Computed values

- 2H-aluminum nitride, point defect Mo_Al, charge -1, spin 2, about C1 symmetry, nucleus: Al with 4 N at 1.82 to 1.91 Å, 3.11 Å from the atom with the most spin: PBEsol on HSE06 geometries (remark: the isotropic part lacks core polarization) isotropic hyperfine parameter a for ²⁷Al 8.51 MHz, ²⁷Al anisotropic hyperfine constant b (A∥ = a + 2b) -0.62 MHz
- clean InN(10-10), reaction GeH4(g) → GeH3* + H* (dissociative adsorption; GeH3 goes to the In atom and H to the N atom) at two bonded surface atoms (bare In and bare N), 1.61 nm² cell: rev-vdW-DF2//r2SCAN+rVV10 (remark: not checked against measurements) E_ads before reaction (negative = bound) -0.34 eV, energy of the product relative to the separated reactants -2.37 eV
- P21/c Hf₀.₇₅Zr₀.₂₅O₂ with 6.25% of the cations replaced by Al, charge-balanced by O vacancies at 1.56% site concentration, fully relaxed, single Hf₂₃Zr₇Al₂O₆₃ SQS: r2SCAN+rVV10 direction-averaged clamped-strain static permittivity 17.4, lowest principal static dielectric constant at constant strain 14.7, intermediate principal component of the static permittivity tensor (clamped) 18.0, ε_max^S (static, largest principal value) 19.7
- pristine MgO(100), ordered monolayer of the thiol C4H10S (R-SH → RS* + H*, R = butyl, H* on a surface anion), coverage 3.79 molecules nm⁻², 1 per surface cell: optB88-vdW on rev-vdW-DF2 geometries (remark: this kind of calculation missed its lab check; such changes were mostly too negative; protons moved, so the layer isn't quite the equation's product) ΔΦ (vacuum level shift, no band bending) -1.03 eV
- c-SrTiO₃:Hf (Pm-3m) with Hf_Ti on 12.5% of Ti sites, 2.1×10²¹ cm⁻³, neutral dopants in a periodic supercell, undoped r2SCAN lattice parameters, without SOC: r²SCAN (remark: not checked against measurements; forms that distort the whole host were lower) conduction-band velocity normalised to the undoped value, after correction for supercell folding, at the energy to which one electron per dopant would fill the band 0.98, unfolded conduction band (CB) weight at the Fermi level for an electron density equal to the dopant density 94 %, Hf contribution to the conduction band at the energy reached by filling it with one electron per dopant 3.5 %, fraction of the conduction band on the replaced host atom prior to doping, at the filling level for one electron per dopant 12 %
- the aqueous cleavage of the Sn-O bond of Sn(OH)3-OSn(OH)3 (a cluster model of SnO2) by OH⁻, 4 further explicit waters, etchant at 1 mol/L, hydrolysis: ωB97M-V/SMD//B3LYP-D4 (remark: this method missed its lab check; includes the metal's uptake of water; the metal may hold too few waters; forms with a further bridge, which can be much lower, were left out) Gibbs energy change ΔG for forming the prereaction complex from the separated reactants at 25 °C -160.6 kJ/mol, ΔGTS relative to the free reactants for Sn–O bond scission at 25 °C -115.4 kJ/mol, Gibbs energy ΔG of the post-reactive complex relative to the reactants at infinite separation (25 °C) -139.2 kJ/mol
- amorphous ternary oxide containing gallium and zinc in a mole ratio of 1 to 2, Ga atom (bonded to 5 O; 3.39 Å from the defect) at an O vacancy holding two H (charge 0; as two H on metals; the missing O was bonded to 2 Ga and 1 Zn; nearest metals Zn at 1.7 Å, Ga at 2.3 Å, Ga at 2.3 Å, Zn at 3.4 Å and Ga at 3.4 Å): HSE06 on r2SCAN geometries (remark: such values missed their lab check; a learned potential made the glass) ⁷¹Ga quadrupole coupling constant (C_Q) -17.6 MHz
- diamond(111), with one H on each top C atom, etch step (*C)3CH + O(g) → (*C)3C• + OH(g) (O• taking H), 0.88 nm² cell: r2SCAN+rVV10 (remark: other bonds change too) ΔZPE of reaction (separated reactants → separated products) -0.11 eV
- Si at the fcc Cu Σ9 (114)[11̄0] symmetric tilt GB, areal solute density 1/1.08 nm⁻²: PBEsol (remark: only its sign in r2SCAN was checked against measurements) change in ideal work of separation per segregant atom, Rice-Wang thermodynamic model, segregant at its most favourable site on either fracture surface (negative if embrittling) -0.18 eV
- hydroxylated m-HfO₂(1̄11) with terminal and bridging OH coverages of 2.3 and 2.3 nm⁻², O atom (bonded to C; O-C 1.14 Å; one of 2 alike) of intact adsorbed Cr(CO)6, adsorption density 0.76 nm⁻²: r2SCAN ΔSCF on r2SCAN+rVV10 geometries (remark: not checked against measurements; a bond of the surface opens) initial-state component of the O 1s binding energy shift with respect to O bound to C in gaseous Cr(CO)₆ -0.45 eV
- H/Si(100)-(2×1) at 1 ML coverage (one H on each dimerized Si), band of the scissor of CH2 bonded to C and N (mixed with the antisymmetric deformation of CH3 bonded to C; 3 modes per cell) at the reacting site after the step Si-H* + Hf(NEt2)4 → Si-Hf(NEt2)3* + HNEt2, 1.2 nm² per periodic cell: r2SCAN+rVV10 (remark: the product may have lower forms) contribution of the assigned motion to the band 49 %
- one Sc atom on a free-standing trigonal-prismatic (1H) WS₂ monolayer missing two adjacent S atoms from its upper face, adsorption geometry, approach from the underside: r2SCAN+rVV10 Bader charge of Sc 1.45 e, Hirshfeld magnetic moment of Sc 0.67 μB, total magnetic moment 1 μB, nearest-neighbor Sc–S distance 2.37 Å, nearest-neighbor Sc–W distance 3.30 Å
- amorphous In-Ga-Zn-O (In:Ga:Zn = 2:1:3), In atom (bonded to 6 O; 3.98 Å from the defect) at an O vacancy (charge +2; the missing O was bonded to 3 In and 1 Ga; nearest metals In at 2.2 Å, In at 2.3 Å, In at 2.5 Å, Ga at 2.6 Å and Ga at 3.1 Å): r²SCAN (remark: not checked against measurements; a learned potential made the glass; without the cell's charged background, about 0.2 eV higher per unit of positive charge; with the core hole its sign may differ) initial-state In 1s core-level shift (CLS) from the mean In binding energy in the defect-free film 0.10 eV, In 1s binding energy shift in the initial-state approximation, relative to the same atom without the defect -0.03 eV
- TiSi₂ (titanium disilicide) [Fddd], randomly distributed Cr_Ti substitutional defects, 11.9 per 100 lattice sites, i.e. 36% of the Ti sublattice, ferromagnetic initialization: PBEsol root mean square deviation (RMSD) of atomic positions from the lattice sites 0.05 Å, largest eigenvalue of the strain tensor relative to the volume-matched perfect crystal, in any cell, accurate to within 2 points 1.1 %
- (1̄11)-oriented monoclinic ZrO₂ after surface hydroxylation (4.5 × 10¹⁴ OH/cm² in bridging sites), surface Zr atom (bonded to 7 O, and to O of the adsorbate; 1.2 Å below the adsorbate-free surface's top heavy atom) beside intact adsorbed RuCpEt(CO)2, adsorption density 0.75 nm⁻²: r2SCAN+rVV10 shortest Zr–O bond length 2.09 Å, largest bond length d(Zr–O) 2.44 Å, Zr–O bond length to the adsorbate 2.59 Å
- solid Ti2(dmap)2(OiPr)6, molecular crystal, P1̄, Z = 2 per primitive cell, hypothetical packing taken from the Zr analogue, ordered model of a disordered structure: rev-vdW-DF2 mean r(Ti–O) 1.980 Å, mean r(Ti–N) 2.697 Å, mean Ti···Ti distance of bridged pairs 3.036 Å, closest intermolecular H···H contact 2.07 Å, closest intermolecular C···H contact 2.78 Å, closest intermolecular C···C contact 3.57 Å
- SiHCl3 adsorbed on fluorinated bixbyite Y2O3(111), with 3.1 bridging F per nm², coverage 0.52 per nm², intact: r2SCAN+rVV10 (remark: not checked against measurements; at best metastable, as a reacted form is lower in r2SCAN+rVV10) Ead (negative values indicate attraction to the surface) -2.00 eV
- clean Al(111) surface, Cl atom (in Cl4Ta; bonded to Ta, and to Al of the surface; one of 2 alike) of the adsorbed product of the step TaCl5 → TaCl4* + Cl*, adsorption density 0.91 nm⁻²: r2SCAN+rVV10 (remark: the product may have lower forms) r(Cl-Ta) 2.48 Å, adsorbate–surface Cl–Al bond length 2.37 Å, vertical distance above the highest heavy atom of the adsorbate-free surface 2.6 Å
- InGaZnO₄ (IGZO) [P2/m], Li_Zn-Al_Zn associate, Ga and Zn ordered in rows, charge +1, spin 1/2, about C1 symmetry, nucleus: Ga with 4 O at 1.84 to 1.89 Å, 2.63 Å from the atom with the most spin: DD-PBE0 on HSE06 geometries ⁶⁹Ga quadrupole coupling constant -8.65 MHz, Voronoi spin population of the atom -0.004 electrons
- CH2 adsorbed on Ir(111) precovered with 2.5 Me-amd per nm², 1.61 nm² cell, Me-amd: N,N'-dimethylacetamidinate: rev-vdW-DF2 d_min(C–Ir), adsorbate C to surface Ir 2.08 Å, length of the longest C-H bond within the adsorbed species 1.11 Å
- germanium vacancy close to the interface between SiO₂ and Si₀.₇₅Ge₀.₂₅(110) strained to the Si lattice constant, distance from interface 2 into Si₀.₇₅Ge₀.₂₅ = 4.6 Å, 4 bonds to Si: r²SCAN (remark: one site in one model; shallow levels aren't counted; the defect moves or rebonds away from this site) preferred charge state in the p-type limit (Fermi level at the Si₀.₇₅Ge₀.₂₅ VBM) 1 e, charge state with the lowest formation energy for EF at the CBM of Si₀.₇₅Ge₀.₂₅ -2 e
- AlI₃* on Al/Rh-terminated RhAl(110) precovered with 5.9 Cl*/nm², slab cell with a surface area of 1.01 nm²: r2SCAN+rVV10//rev-vdW-DF2 (remark: the same calculation in rev-vdW-DF2 missed its lab check on clean surfaces; an adsorbate has partly split; a ligand has nearly left the adsorbed molecule) adsorption energy, with more negative values meaning stronger binding -2.27 eV
- a Ge vacancy near the interface of SiO2 on Si0.5Ge0.5(001) strained to Si, 9.0 Å into the Si0.5Ge0.5 from interface 2, at a site bonded to 2 Ge + 2 Si, Fermi level at the VBM of Si0.5Ge0.5, against Ge: r²SCAN (remark: one site in one model; not converged with the cell's size; not checked against measurements) defect formation energy E_f for q = -1 3.21 eV
- the aqueous equilibrium [Fe(H2O)6]³⁺ + C6H6NO6³⁻ ⇌ [Fe(C6H6NO6)(H2O)2] + 4 H2O, ligand, in any protonation state: nitrilotriacetate: ωB97M-V/C-PCM//B3LYP-D4 with no outer waters (remark: the same calculation in ωB97M-V/SMD missed its lab check) log10 of the stability constant at 25 °C 69.8
- wurtzite zinc oxide [P6₃mc], N_O-Ag_Zn associate, charge +3, spin 1/2, about Cs symmetry, nucleus: Ag with 2 O at 2.00 Å and 1 N at 2.04 Å, part of the defect, 2.04 Å from the atom with the most spin: HSE06 (remark: transition-metal guests' couplings missed their lab check; the orbital term is left out, and may be large) isotropic hyperfine coupling constant of ¹⁰⁷Ag -10.2 MHz, axial component b of the ¹⁰⁷Ag hyperfine tensor (A∥ = A_iso + 2b) 6.40 MHz
- parallel bilayer of CdI2-type ZnBr2 on SnSe2 midway between AbC AbC and AbC BcA stacking, stacking sequence read from the bottom up, capital letters denote anions, lattice-matched by strain: r2SCAN+rVV10 (remark: not checked against measurements) ΔE relative to AbC AbC stacking 14.42 meV per unit cell, interlayer spacing d (between the facing atomic planes) 3.374 Å, potential step (top vacuum minus bottom vacuum) 77.9 mV
- hydrogen interstitial (H_i) in a-In-Al-Zn-O with In:Al:Zn = 3:1:2, q = -1, H–In = 1.84 Å, H–Zn = 2.05 Å, nearest O at 2.37 Å from H: r²SCAN (remark: a learned potential made the glass; this method's wavenumbers just missed their lab check) wavenumber of the stiffest harmonic H mode 1530 1/cm, Bader charge of H -0.48 e
- β-Ga2O3 [C2/m], Al on Ga's site next to Si on Ga's site, charge +1, at a 6-fold site of Ga and a 4-fold site of Ga, Cs symmetry, local vibrational mode: the 3rd highest of 4: RPBE at r2SCAN's lattice (remark: its lab check passed, but had no case like this) harm. freq. 848 1/cm
- Ta₂O₅ (amorphous, 4.7 surface OH per nm²), Zr atom (in C4H14N2OZr; bonded to O and 2 N, and to 3 O of the surface) of the adsorbed product of the step O-Zr(NMe2)3* + H2O → O-Zr(NMe2)2(OH)* + HNMe2 (earlier: Zr(NMe2)4 binds at O-H and loses NMe2 as HNMe2), adsorption density 0.79 nm⁻²: HSE06 ΔSCF on r2SCAN+rVV10 geometries (remark: its lab check passed, but had no case like this; one small patch, and a learned potential made the glass; the surface is metastable, as it has a lower form; one NMe2 had taken a further hydrogen beforehand, which the equation doesn't show; its calibration, in a metal, may not carry over; the product may have lower forms; less sure for a transition metal in a compound) EB(Zr 3d5/2) (adsorbate-free surface E_vac = 0, calibrated to one experimental line) 186.53 eV
- SiH4 adsorbed on Si-terminated Mo3Si(110) precovered with 3.0 CO per nm², 1.35 nm² cell: rev-vdW-DF2 (remark: this method missed its lab check on clean surfaces) adsorption energy, with more negative values meaning stronger binding -1.39 eV, adsorption energy penalty vs. the clean surface (positive = weaker binding) 0.01 eV
- O-vacancy defect near the interface between Si₄O₅N₂ and Si(001), 1.3 Å into the Si from interface 2, total charge +1, reaction: Si-H-Si → Si-Si + H on a nearby anion: r2SCAN + harmonic transition-state theory (remark: one path at one site in one model; the products have a lower arrangement; only H's modes are counted; no tunnelling; not checked against measurements) factor by which the reverse reaction is faster with hydrogen than with deuterium at 125 °C 3.1, factor by which the reverse reaction is faster with hydrogen than with deuterium at 400 °C 2.0
- alpha-cristobalite SiO₂ (101) surface carrying 4.9 × 10¹⁴ single silanols/cm², band of the Si-O stretch of OH bonded to Si (mixed with the wag of SiH2 bonded to N and O; the lower in wavenumber of 2 such; 2 modes per cell) at the reacting site after the step O-SiMe3* + SiH2(NEt2)2 → O-SiH2(NEt2)* + SiMe3(NEt2) (earlier: SiMe3(NMe2) binds at O-H and loses NMe2 as HNMe2), 1.6 nm² per periodic cell: PBEsol (remark: not checked against measurements; the product may have lower forms) infrared intensity per cell for polarization perpendicular to the surface 73 km/mol